* STeZn2 (space group No. 33), (120) surface: DFT-r2SCAN surface energy 0.3 J/m2
* antifluorite potassium oxide, (111) surface: DFT-r2SCAN surface energy 0.2 J/m2
* CuI (space group C2/m), (100) surface: r2SCAN+rVV10 surface energy 0.1 J/m2
* Al2As4BeSi (space group No. 121), (211) surface: DFT-r2SCAN surface energy 1.0 J/m2